First-principles data

Compound & Space group & System & Method & Remark & Result \\
\hline
ScZrCoZn & F-43m & Hf substituting for Sc, 1 in 8 & r²SCAN & - & density of states within about 0.4 eV of the Fermi level 0.565 states/eV per atom; spin polarisation near the Fermi level 23.65 %; net spin moment of the cell 5.175 μB; largest spin moment on one atom 1.621 μB \\
CrCoB & Fmmm & - & r²SCAN & - & density of states within about 0.4 eV of the Fermi level 0.704 states/eV per atom; spin polarisation near the Fermi level -22.24 %; largest spin moment on one atom 1.381 μB \\
AlTi3C & No. 12 & Au substituting for Ti, on 1 of 21 sublattice sites & r²SCAN & - & substitution energy 2.25 eV \\
Zn2AgMg4Sr & No. 166 & neutral interstitial Mg, 32-atom cell, chemical potentials of the pure elements & SevenNet-l3i5 (machine-learned potential) & doubtful & formation energy 0.43 eV \\
Al2YbSi2(11-20) & No. 164 & slab thickness = 4.1 Å & r²SCAN & - & electron affinity 3.91 eV \\
inverse spinel TiMg2O4 & No. 74 & N substituting for O (next to 3 Mg and 1 Ti), on 1 of 16 sublattice sites & PBEsol & - & net spin moment of the cell 1 μB; largest spin moment on one atom 0.552 μB \\
GeSbSe3 & No. 148 & - & HSE06+D3(BJ) & - & calculated band gap 0.39 eV \\
Ni2AgIn3 & Cmmm & Au substituting for Ag, 1 in 6 & HSE06 & - & density of states within about 0.4 eV of the Fermi level 0.329 states/eV per atom \\
AlGa4Co & No. 140 & neutral Ga antisite on the Al site, 24-atom supercell & HSE06 & - & density of states within about 0.4 eV of the Fermi level 0.294 states/eV per atom \\
WRu3Si2 & P4/mmm & Ge substituting for Si, 25% Ge & HISS & - & density of states within about 0.4 eV of the Fermi level 0.287 states/eV per atom \\
W2Mo & C2/m & Ta substituting for W (next to 6 Mo and 2 W), 1 in 16 & vdW-DF-C09 & doubtful: it includes the strain energy of another functional's geometry & substitution energy -0.55 eV \\
Fe2YGe2 & No. 139 & - & PBEsol & - & net magnetic moment 0.22 μB per atom \\
GaInAg2Y4(11-20) & No. 166 & slab thickness = 10.2 Å & HSE06 & doubtful: it includes the strain energy of another functional's geometry & surface energy 1.09 J/m² \\
Ag3CuPt6Ti2 & No. 8 & - & HSE06 & - & formation energy -0.51 eV per atom \\
BaNiCu2 & R-3m & (11-20) surface, 6.2 Å film & vdW-DF3-opt1 & - & density of states within about 0.2 eV of the Fermi level 0.715 states/eV per atom \\
NbMo2WC4 & No. 44 & - & PBEsol+DMFT & - & largest lasting moment of a d shell in the paramagnet 0.101 μB; largest instantaneous moment of a d shell 1.705 μB; mass enhancement of the quasiparticles 1.046 \\